* AgCoGa2Ni4 [I4/mmm, tetragonal]: vdW-DF-cx total magnetic moment per atom 0.24 μB/atom
* Ac2Cl2SSe [P-4m2, tetragonal]: LAK (remark: doubtful: it includes the strain energy of another functional's geometry) AcSCl–AcSeCl mixing energy (F-43m endmembers as reference) 3.594 meV atom⁻¹
* CdZn4Se5 [R3m]: r2SCAN meta-GGA enthalpy of formation -0.81 eV per atom
* BaCaSr2Te4 [P2/m, monoclinic], +0.5% biaxial strain in the (100) plane: rev-vdW-DF2 theoretical band gap E_g 1.56 eV